According to r2SCAN, an O atom (bonded to 4 In and 1 Zn; 3.46 Å from the defect) at an O vacancy (charge +2; the missing O was bonded to 2 In and 1 Zn; nearest metals Zn at 2.3 Å, In at 2.5 Å, In at 2.9 Å, Zn at 3.2 Å and In at 3.2 Å) in amorphous In-Zn mixed oxide with a molar In-to-Zn ratio of 5:1 (remark: not checked against measurements; a learned potential made the glass; without the cell's charged background, about 0.2 eV higher per unit of positive charge; with the core hole its sign may differ) has an O 1s binding energy shift without final-state effects, relative to the O average in the defect-free film of 0.26 eV and an O 1s BE shift (initial state only, same atom, defective minus pristine) of 0.08 eV.
According to r2SCAN, an O atom (bonded to 1 Ga and 3 Zn; 3.16 Å from the defect) at an O vacancy holding one H (charge +1; as H on metal; the missing O was bonded to 1 In and 2 Zn; nearest metals Zn at 1.8 Å, In at 2.0 Å, Zn at 2.6 Å, Zn at 3.4 Å and Zn at 3.4 Å) in non-crystalline In–Ga–Zn oxide with [In]:[Ga]:[Zn] = 2:1:3 (remark: not checked against measurements; a learned potential made the glass; without the cell's charged background, about 0.2 eV higher per unit of positive charge; with the core hole its sign may differ) has an O 1s binding energy shift without final-state effects, relative to the O average in the defect-free film of 0.70 eV and an O 1s BE shift (initial state only, same atom, defective minus pristine) of 0.26 eV.
At the r2SCAN level, an O atom (bonded to 3 Ga; 3.21 Å from the defect) at interstitial H (charge +1; as a hydroxyl; nearest metals Zn at 2.4 Å, Ga at 2.5 Å, Ga at 2.8 Å, Ga at 2.8 Å and Ga at 2.9 Å) in amorphous Ga-Zn mixed oxide with a molar Ga-to-Zn ratio of 2:1 (remark: not checked against measurements; a learned potential made the glass; includes a lasting rearrangement of the glass; without the cell's charged background, about 0.2 eV higher per unit of positive charge; with the core hole its sign may differ) shows an O 1s binding energy shift without final-state effects, relative to the O average in the defect-free film of 0.59 eV and an O 1s BE shift (initial state only, same atom, defective minus pristine) of 0.17 eV.
According to r2SCAN, an O atom (bonded to 3 In; 2.22 Å from the defect) at interstitial H (charge -1; as a hydroxyl; nearest metals Zn at 2.5 Å, In at 2.6 Å, In at 2.7 Å, In at 2.7 Å and In at 2.7 Å) in a-InGaZnO4 cooled at a rate of 3 × 10¹² K/s (remark: not checked against measurements; a learned potential made the glass; metals trap two of the electrons, and in HSE06 such forms are almost never as stable as charge +1; includes a lasting rearrangement of the glass; without the cell's charged background, about 0.2 eV higher per unit of positive charge; with the core hole its sign may differ) has an O 1s binding energy shift without final-state effects, relative to the O average in the defect-free film of -0.53 eV and an O 1s BE shift (initial state only, same atom, defective minus pristine) of -0.02 eV.